r2SCAN+rVV10 gives Mn2CrTe4 in Imma, orthorhombic a magnitude of the Cr spin magnetic moment with spin-orbit coupling of 3.64 μ_B, a magnitude of the Te spin magnetic moment with spin-orbit coupling of 0.12 μ_B and a total spin mag. moment incl. SO coupling of 12.06 μB per formula unit. DFT-r2SCAN predicts that GaMo4Te4Se4 in F-43m, cubic has a magnitude of the Mo spin magnetic moment with spin-orbit coupling of 0.19 μ_B and a total spin mag. moment incl. SO coupling of 0.99 μB per formula unit. r2SCAN+U+rVV10 gives RbPbCoCl5 in C2/c, monoclinic a magnitude of the Co spin magnetic moment with spin-orbit coupling of 2.59 μ_B. r2SCAN+U+rVV10 predicts that SnV2Cl6 in C2/m, monoclinic has a magnitude of the V spin magnetic moment with spin-orbit coupling of 2.49 μ_B. r2SCAN+rVV10 predicts that (NH4)2ReCl6 in Fm-3m has a magnitude of the Re spin magnetic moment with spin-orbit coupling of 1.78 μ_B. DFT-r2SCAN predicts that Cm2AsS in R-3m, rhombohedral has an abs(m_s) on Cm (SOC) of 6.58 μ_B. DFT-r2SCAN predicts that NiCrTe3 in R-3, rhombohedral has a magnitude of the Ni spin magnetic moment with spin-orbit coupling of 0.84 μ_B, a magnitude of the Cr spin magnetic moment with spin-orbit coupling of 3.29 μ_B and a total spin mag. moment incl. SO coupling of 4.09 μB per formula unit. DFT-r2SCAN gives La2CoPt3Ge4 in P-4m2, tetragonal a magnitude of the Co spin magnetic moment with spin-orbit coupling of 1.62 μ_B. r2SCAN+U+rVV10 predicts that NaMnPuCl6 in P-31c, trigonal has a magnitude of the Mn spin magnetic moment with spin-orbit coupling of 4.49 μ_B and a magnitude of the Pu spin magnetic moment with spin-orbit coupling of 4.54 μ_B. r2SCAN+U predicts that CuSbO3F in P-1, triclinic has a magnitude of the Cu spin magnetic moment with spin-orbit coupling of 0.71 μ_B. DFT-r2SCAN predicts that MnIr3Al4 in Pmmm, orthorhombic has a magnitude of the Mn spin magnetic moment with spin-orbit coupling of 3.08 μ_B and a total spin mag. moment incl. SO coupling of 2.78 μB per formula unit. DFT-r2SCAN gives AgPbCdO4 in Imma, orthorhombic a magnitude of the Ag spin magnetic moment with spin-orbit coupling of 0.43 μ_B. r2SCAN+U gives LaCo2CmO6 in Pmc21, orthorhombic an abs(m_s) on Cm (SOC) of 6.22 μ_B. r2SCAN+rVV10 predicts that BaPu4S8 in C2/m, monoclinic has a magnitude of the Pu spin magnetic moment with spin-orbit coupling of 4.17 μ_B and a total spin mag. moment incl. SO coupling of 17.38 μB per formula unit. DFT-r2SCAN predicts that Sc3Zr3MnBi2 in P-62m, hexagonal has a magnitude of the Zr spin magnetic moment with spin-orbit coupling of 0.15 μ_B and a magnitude of the Mn spin magnetic moment with spin-orbit coupling of 2.99 μ_B. r2SCAN+rVV10 gives NaHgOsO4 in Cmcm, orthorhombic a magnitude of the Os spin magnetic moment with spin-orbit coupling of 0.29 μ_B.